Q: What does ωB97X-D3(BJ) give for the gas-phase abstraction MoO2(acac)2 + H → MoO2(CH3C(O)CHC(CH2)O)(acac) + H2 (acac: acetylacetonate)?
A: The Δ‡S at 298 K and 1 bar (doublet PES, referenced to separated reactants) is -98.3 J/(mol K) and the ΔE_ZPE (doublet TS minus separated reactants) is -6.1 kJ/mol.

Q: What does ωB97X-D3(BJ) give for the gas-phase protolysis TiCl4 + N2H4 → Ti(NH2NH)Cl3 + HCl?
A: The ΔS‡ (298 K, 1 bar, singlet path, vs. separated reactants) is -155.8 J/(mol K) and the ZPVE term in the enthalpy barrier for the singlet channel with respect to infinitely separated reactants is -2.4 kJ/mol.

Q: What does ωB97X-D3(BJ) give for the gas-phase reaction MoCp2 + Si(NH2)4 → MoH(NHSi(NH2)3)Cp2 (second reactant: a molecular model of an amino group; surface modeled: silicon nitride)?
A: The ΔS‡ (298 K, 1 bar, singlet path, vs. separated reactants) is -193.4 J/(mol K) and the ZPVE term in the enthalpy barrier for the singlet channel with respect to infinitely separated reactants is -0.7 kJ/mol.

Task: estimate the ωB97X-D3(BJ) result for the oxidative addition reaction Ru(CH2CHCHCH2)(CO)2 + SiH2Cl2 → Ru(CH2CHCHCH2)(SiH2Cl)Cl(CO)2 in the gas phase.
Answer: ΔS‡ (298 K, 1 bar, singlet path, vs. separated reactants) -197.0 J/(mol K) and ZPVE term in the enthalpy barrier for the singlet channel with respect to infinitely separated reactants 5.5 kJ/mol

Q: What does ωB97X-D3(BJ) give for the metathesis reaction WBr5 + Si2H6 → WHBr4 + SiH3SiH2Br in the gas phase?
A: The Δ‡S at 298 K and 1 bar (doublet PES, referenced to separated reactants) is -174.0 J/(mol K) and the ΔE_ZPE (doublet TS minus separated reactants) is 6.4 kJ/mol.

Task: estimate the ωB97X-D3(BJ) result for the gas-phase oxidative addition RhCl(CO)2 + HI → RhHClI(CO)2.
Answer: ΔS‡ (298 K, 1 bar, singlet path, vs. separated reactants) -139.4 J/(mol K) and ZPVE term in the enthalpy barrier for the singlet channel with respect to infinitely separated reactants 1.8 kJ/mol